compound & space group & case & method & remark & result \\
\hline
diamond cubic Si & Fd-3m & B on Si's site next to interstitial Na, charge 0, C3v symmetry, local vibrational mode: the highest of 2 & RPBE at r²SCAN's lattice & - & harmonic vibrational frequency (64-site supercell, single k-point) 688 1/cm \\
4H-SiC & P63mc & Zn migration by the interstitial mechanism, path: the lowest for long-range travel within one plane, charge 0 & GGA-PBEsol & a rival form or path lies close; not checked against measurements & activation volume for migration (positive when the barrier increases with pressure) -1.5 Å^3; strain derivative of the migration barrier for biaxial strain in the (001) plane (tensile positive) 60 meV/%; lowest (signed) strain coefficient of the migration energy among orientations, under uniaxial tension along [100] 5 meV/%; max. dE_m/dε over orientations (uniaxial stress ∥ [100], tensile ε > 0) 61 meV/% \\